Calculated properties

1. single Mo atom on suspended pristine graphene, 2% biaxial tension applied, relaxed adsorption geometry: r2SCAN+rVV10 (remark: this method missed its lab check) distance from the sheet's mid-plane 2.49 Å
2. one Rh adatom on free-standing monolayer 1H-MoS2 with a 21.8° pentagon/heptagon tilt grain boundary (S-S bonded), most stable binding configuration: r2SCAN+rVV10 distance from the sheet's mid-plane 0.00 Å, QTAIM charge of Rh 0.10 e, closest Rh–S distance 2.27 Å, closest Rh–Mo distance 2.69 Å
3. one Sb atom on free-standing pristine monolayer 1T-SnS2, at the transition state for passing through: r2SCAN+rVV10 distance from the sheet's mid-plane 0.02 Å, QTAIM charge of Sb 0.61 e, closest Sb–Sn distance 2.76 Å, energy required to deform the sheet 4.35 eV
4. Ti adatom on free-standing single-layer hexagonal BN with a four-atom vacancy (one N plus its three nearest neighbours) whose 6 rim atoms are singly H-terminated, relaxed adsorption geometry: r2SCAN+rVV10 (remark: this method missed its lab check) distance from the sheet's mid-plane 2.00 Å
5. one Au adatom on freestanding perfect 1H-MoS2 monolayer with the in-plane lattice expanded by 6% biaxially, relaxed adsorption geometry: r2SCAN+rVV10 (remark: this method missed its lab check) distance from the sheet's mid-plane 3.67 Å
6. Li adatom on free-standing single-layer hexagonal BN with a four-atom vacancy (one N plus its three nearest neighbours) whose 6 rim atoms are singly H-terminated, relaxed adsorption geometry: r2SCAN+rVV10 (remark: this method missed its lab check) distance from the sheet's mid-plane 2.34 Å
7. one antimony atom on a suspended hexagonal BN single layer with a four-atom nanopore centred on a missing N site, its three neighbours also missing, relaxed adsorption geometry: r2SCAN+rVV10 (remark: this method missed its lab check) distance from the sheet's mid-plane 0.63 Å
8. single indium adatom on suspended monolayer SnS2 (1T polytype) without defects, TS for passing through the sheet: r2SCAN+rVV10 distance from the sheet's mid-plane 1.38 Å, QTAIM charge of In 1.30 e, Hirshfeld atomic spin moment, In 0.00 μ_B, spin moment of the whole cell (N↑ − N↓) 1 μ_B, closest In–S distance 2.37 Å, energy required to deform the sheet 6.56 eV
9. single Re atom on freestanding 1T-HfS2 monolayer with two S vacancies at nearest sites on opposite faces, TS for passing through the sheet: r2SCAN+rVV10 distance from the sheet's mid-plane 0.05 Å, QTAIM charge of Re -0.55 e, closest Re–S distance 2.40 Å, closest Re–Hf distance 2.43 Å, energy required to deform the sheet 1.90 eV
10. single molybdenum adatom on suspended monolayer GaS without defects, TS for passing through the sheet: r2SCAN+rVV10 (remark: the top is a crossing of two electronic states; the highest hop lies on one face, not in the crossing) distance from the sheet's mid-plane 3.83 Å, QTAIM charge of Mo 0.64 e, closest Mo–Ga distance 2.62 Å, closest Mo–S distance 2.64 Å, energy required to deform the sheet 0.16 eV
11. one Ru atom on free-standing monolayer graphene with a V2 defect singly H-terminated at all 4 rim sites, most stable binding configuration: r2SCAN+rVV10 (remark: a lower state that displaces an atom of the sheet isn't counted) distance from the sheet's mid-plane 0.53 Å, QTAIM charge of Ru 0.57 e, Hirshfeld atomic spin moment, Ru 0.00 μ_B, spin moment of the whole cell (N↑ − N↓) 0 μ_B, closest Ru–H distance 1.73 Å, closest Ru–C distance 2.06 Å
12. Nb adatom on free-standing single-layer hexagonal BN with a four-atom vacancy (one N plus its three nearest neighbours) whose 6 rim atoms are singly H-terminated, TS for passing through the sheet: r2SCAN+rVV10 distance from the sheet's mid-plane 1.87 Å, QTAIM charge of Nb 0.45 e, Hirshfeld atomic spin moment, Nb 2.67 μ_B, spin moment of the whole cell (N↑ − N↓) 3 μ_B, closest Nb–H distance 1.90 Å, closest Nb–N distance 2.25 Å
13. single V atom on freestanding pristine monolayer MoSe2 in the 1H phase, TS for passing through the sheet: r2SCAN+rVV10 (remark: the top is a crossing of two electronic states) distance from the sheet's mid-plane 1.83 Å, QTAIM charge of V 1.04 e, Hirshfeld atomic spin moment, V 1.48 μ_B, spin moment of the whole cell (N↑ − N↓) 1 μ_B, closest V–Mo distance 2.28 Å, closest V–Se distance 2.30 Å
14. single-atom In on a free-standing graphene monolayer with a C divacancy, relaxed adsorption geometry: r2SCAN+rVV10 (remark: this method missed its lab check) distance from the sheet's mid-plane 2.17 Å
15. single Ir atom on freestanding 1H-MoS2 monolayer with an S divacancy formed by removing the top and bottom S atoms of one column, TS for passing through the sheet: r2SCAN+rVV10 distance from the sheet's mid-plane 0.07 Å, QTAIM charge of Ir -0.71 e, Hirshfeld atomic spin moment, Ir 0.11 μ_B, spin moment of the whole cell (N↑ − N↓) 1 μ_B, closest Ir–Mo distance 2.25 Å, energy required to deform the sheet 4.01 eV
16. one iron atom on a free-standing graphene sheet with a 21.8° tilt boundary of 5- and 7-membered carbon rings, relaxed adsorption geometry: r2SCAN+rVV10 (remark: this method missed its lab check) distance from the sheet's mid-plane 1.40 Å
17. one Al atom on free-standing monolayer 1H-TaS2 with two S vacancies, one in each face and as close as they can be, at the transition state for passing through: rev-vdW-DF2 distance from the sheet's mid-plane 1.24 Å, QTAIM charge of Al 0.81 e, Hirshfeld atomic spin moment, Al 0.00 μ_B, spin moment of the whole cell (N↑ − N↓) 0 μ_B, closest Al–S distance 2.45 Å, closest Al–Ta distance 2.69 Å
18. one Ru atom on free-standing monolayer 1H-WS2 with two neighbouring empty S columns, where it lands: r2SCAN+rVV10 (remark: this method missed its lab check) distance from the sheet's mid-plane 1.94 Å
19. one Pd atom on free-standing pristine monolayer GaS, at its deepest site: r2SCAN+rVV10 distance from the sheet's mid-plane 0.00 Å, QTAIM charge of Pd -0.44 e, Hirshfeld atomic spin moment, Pd 0.00 μ_B, spin moment of the whole cell (N↑ − N↓) 0 μ_B, closest Pd–S distance 2.48 Å, closest Pd–Ga distance 2.51 Å
20. single Mo atom on freestanding pristine monolayer MoTe2 in the 1H phase, TS for passing through the sheet: r2SCAN+rVV10 distance from the sheet's mid-plane 2.65 Å, QTAIM charge of Mo 0.49 e, Hirshfeld atomic spin moment, Mo 2.98 μ_B, spin moment of the whole cell (N↑ − N↓) 4 μ_B, closest Mo–Te distance 2.50 Å, shortest Mo–Mo interatomic distance 3.02 Å
21. single Ca atom on freestanding pristine monolayer WSe2 in the 1H phase, TS for passing through the sheet: r2SCAN+rVV10 distance from the sheet's mid-plane 0.80 Å, QTAIM charge of Ca 1.22 e, Hirshfeld atomic spin moment, Ca 0.00 μ_B, spin moment of the whole cell (N↑ − N↓) 0 μ_B, closest Ca–Se distance 2.45 Å, closest Ca–W distance 2.57 Å
22. single Ag atom on unsupported monolayer hexagonal BN with one B vacancy at 4% equibiaxial tensile strain, TS for passing through the sheet: r2SCAN+rVV10 distance from the sheet's mid-plane 0.00 Å, QTAIM charge of Ag 0.81 e, Hirshfeld atomic spin moment, Ag 0.59 μ_B, spin moment of the whole cell (N↑ − N↓) 2 μ_B, closest Ag–N distance 1.93 Å, energy required to deform the sheet 0.56 eV
23. isolated Ag atom on unsupported graphene with a tetravacancy centred on one C site, its three neighbours also missing, TS for passing through the sheet: r2SCAN+rVV10 distance from the sheet's mid-plane 1.34 Å, QTAIM charge of Ag 0.63 e, Hirshfeld atomic spin moment, Ag 0.00 μ_B, spin moment of the whole cell (N↑ − N↓) 0 μ_B, closest Ag–C distance 2.23 Å, energy required to deform the sheet 0.42 eV
24. single molybdenum adatom on suspended monolayer SnS2 (1T polytype) without defects, TS for passing through the sheet: r2SCAN+rVV10 distance from the sheet's mid-plane 0.46 Å, QTAIM charge of Mo 0.97 e, Hirshfeld atomic spin moment, Mo 0.00 μ_B, spin moment of the whole cell (N↑ − N↓) 0 μ_B, closest Mo–S distance 2.12 Å, closest Mo–Sn distance 2.61 Å